formula, space group, case, functional, isotropic surface stress f (tensile positive) [N/m]
monoclinic Al8Mo3(401), C2/m, "Al8Mo3-terminated, with Al8Mo3 beneath", r2SCAN, 1.3
Ag2PbO2, C2/c, "(11-1) surface, ending in half a plane of Ag over PbO", r2SCAN, 0.1
HfS2, P21/m, "(100) surface, ending in 2 S over Hf", r2SCAN, 1.6
orthorhombic NiTmC2(100), Amm2, "terminated by half a plane of Tm, with NiC2 beneath", r2SCAN, 0.2
IrGe4, P3121, "(10-10) surface, ending in Ge over Ge", r2SCAN, -0.2
orthorhombic NiLa3(001), Pnma, "Ni-terminated, with La beneath", r2SCAN, -0.3
Ta2N, P-31m, "(11-21) surface, ending in half a plane of N over 3 Ta", r2SCAN, 2.7
trigonal Ga2Co3Mn(10-10), P-3m1, "MnCo2Ga-terminated, with Co2Ga2 beneath", r2SCAN, 1.1
Chevrel-phase Mo3Se4(11-20), -, "Se-terminated, with Se beneath", r2SCAN, 0.1
tetragonal InKTe2(211), I4/mcm, "KIn-terminated, with Te beneath", r²SCAN+rVV10, 0.0
FeB-type CuYb(100), -, "Cu-terminated, with Yb beneath", r2SCAN, 0.4
trigonal Hf3Sc2N4(10-10), P-3m1, "ScHfN-terminated, with HfN2 beneath", r2SCAN, 0.2
beta-gallium sesquioxide(100), C2/m, "O-terminated, with GaO beneath", r2SCAN, 2.8
Co2(TeO3)F2, Pnma, "(010) surface, ending in F over Co", r²SCAN+U, 1.3
cubic RuBa2H6(111), Fm-3m, "Ba-terminated, with 3 H beneath", r2SCAN, 1.2
monoclinic Ni5La2B4(001), C2/m, "terminated by half a plane of Ni, with La beneath", r2SCAN, 2.0
tetragonal Pt5Co3(104), P4/mmm, "Pt5Co3-terminated, with Pt5Co3 beneath", r2SCAN, 3.0
tetragonal ordered Ta0.375Nb0.625(100), P4/mmm, "terminated by half a plane of Ta2Nb2, with TaNb3 beneath", r2SCAN, 1.6
L12 NbZn3, Pm-3m, "(111) surface, ending in NbZn3 over NbZn3", r2SCAN, 1.2
monoclinic ordered Sc2Se0.5S2.5(001), C2/m, "terminated by half a plane of S, with S and Sc beneath", r2SCAN, -0.3
tetragonal Sn2Ni4Ca(110), I4/mcm, "terminated by half a plane of Ca, with Sn beneath", r2SCAN, 0.7
orthorhombic Ru3TaSc2(130), Cmmm, "terminated by half a plane of Ru, with Sc2Ta beneath", r2SCAN, 0.7
rhombohedral TaHf3C4(01-12), R-3m, "terminated by half a plane of Hf, with 2 C beneath", r2SCAN, 0.4
monoclinic SnAg2Sr2(110), C2/c, "terminated by half a plane of Sr, with Ag beneath", r2SCAN, 0.8
orthorhombic FeMn2Ge3(010), Cmmm, "terminated by half a plane of FeGe, with Ge beneath", r2SCAN, 0.4
orthorhombic Al2EuGe(100), Pnma, "Ge-terminated, with EuAl beneath", r2SCAN, 1.7
Ca2PdGe3, P6/mmm, "(10-10) surface, ending in half a plane of Ca over PdGe", r2SCAN, -0.6
monoclinic Cr2CoSe4(100), C2/m, "terminated by half a plane of Co, with Se beneath", r2SCAN, 0.0
GaO, Imm2, "(110) surface, ending in O over Ga", r2SCAN, -0.3
Zr3GaN, Cmcm, "(010) surface, ending in half a plane of Ga over 2 Zr", r2SCAN, 1.8
monoclinic Ag2Ca3Sr2(001), C2/m, "terminated by half a plane of Ca, with Sr beneath", r2SCAN, 0.5
orthorhombic Sn2Ni2Mg(100), Pmmn, "Sn2Ni2Mg-terminated, with Sn2Ni2Mg beneath", r2SCAN, 2.3